compound & system & method & remark & C-13 Fermi-contact coupling constant of the atom with the highest spin density, charge state -3 [MHz] \\
\hline
a Si vacancy near the interface of Al2O3 on 4H-SiC(0001) & 5.9 Å into the 4H-SiC from interface 1, the Si face, (0001), of 4H-SiC against Al2O3, at a site bonded to 4 C & hybrid DFT (HSE06) & one site in one model; this method missed its lab check & 121.8 \\